tetragonal In4SbSe3 in #139, V(In)^× center (next to 2 Sb and 4 Se), 32-atom cell by GGA-PBEsol -> near-Fermi-level density of states (DOS, window half-width ≈ 0.4 eV) 0.301 states/eV per atom